the dissociation step *CCC(C)CCHCO → *CHCC(C)CC + *CO on the (10-11) facet of Ru was studied in rev-vdW-DF2 (remark: not checked against measurements), where its reaction energy (each species adsorbed separately) equals -0.67 eV.
Within RPBE//rev-vdW-DF2, NH3 adsorbed on Rh(111) precovered with 3.0 CH2CHCH2 per nm² (1.01 nm² cell) (remark: the same calculation in rev-vdW-DF2 missed its lab check on clean surfaces) is found to have an adsorption energy (negative if bound) of -0.04 eV and a change in adsorption energy from the clean surface (positive if weaker) of 0.55 eV.
the (010) 180° domain wall in orthorhombic Pca21 Hf0.5Zr0.5O2 (with the tetragonal pattern reversed and the polar layers in register, which is locally Pbca, cations ordered in planes that alternate along c, at -3% biaxial strain across the polar axis) was studied in HSE06 on r2SCAN+rVV10 geometries (remark: not checked against measurements), where its calculated band gap (of a single domain, on the supercell's k-mesh) equals 5.6 eV, its calculated band gap (with the walls, on the supercell's k-mesh) equals 5.6 eV, its valence band edge relative to a single domain's equals -0.02 eV and its conduction band edge relative to a single domain's equals -0.02 eV.
Within DFT-PBEsol, Pb-alloyed RP Sr2TiO4 (2 Sr → Pb per 4 f.u.) (lowest arrangement found, stress-free, space group P-1, the ideal Ruddlesden-Popper cell's axes a ≤ b, single domain at 0 K and fixed strain) (remark: the same calculation in r2SCAN+rVV10 missed its lab check) is found to have a permittivity between fields of ±1 MV/cm (along a) of 89.6, a polarization induced by 1 MV/cm (along a) of 7.85 μC/cm² and an energy density stored at 1 MV/cm (along a) of 3.76 J/cm³.